First-principles data

According to the RPA on formation and cohesion (on r2SCAN's orbitals), CoFe2Sn (F-43m) has an atomisation energy per atom within the random phase approximation (RPA) of 3.94 eV/atom.
At the r²SCAN level, Cd2O4Ti (Fd-3m) shows a calculated density of 6.15 g/cc, a formation energy with respect to competing phases of 49 meV per atom and a cohesive energy of the solid of 4.73 eV/atom.
According to r²SCAN, the (021) surface of SrCa3O4 (Cmmm) has an ionisation energy of 4.0 eV.
According to r²SCAN, CCoY2 (Immm) has a V/N of 20 Å3/atom.